DFT-PBE gives the (001) surface of Pt2Mo-type VNi2 (7.5 Å thick film) a DOS near E_F (about ±0.2 eV) of 1.414 states/eV per atom. AM05 predicts that the (110) surface of ScVMnCo [No. 99] (6.2 Å thick film) (remark: doubtful) has a work function φ of 3.55 eV. DFT-PBE predicts that substitutional Ga on the Si site in Ge3Si3N8 [No. 146] (substituted fraction x = 1/6) has a calculated max. energy gap near E_F of 2.529 eV and a calculated E_LUMO − E_HOMO of 0.000 eV. DFT-PBEsol gives Li4BaP2 [No. 141] an electron effective mass m* of 0.66 mₑ. r²SCAN+rVV10 predicts that a two-dimensional (2D) nanosheet of GeBiSbTe4 [No. 160] (1 monolayer) (remark: doubtful) has an ionisation energy of 5.37 eV. DFT-PBE predicts that the (10-11) surface of Cu2Al3 [No. 166] (7.3 Å thick film) has a surface formation energy of 1.03 J/m^2. PW91 gives the (001) surface of MoSi2-type Au2Al [I4/mmm] (4.4 Å film) a DOS near E_F (about ±0.2 eV) of 0.363 states/eV per atom. DFT-r2SCAN gives a neutral Sn vacancy in Hf2SnSiO8 [No. 119] (48-atom simulation cell, with respect to the elemental phases) (remark: doubtful) an energy of formation of 10.12 eV.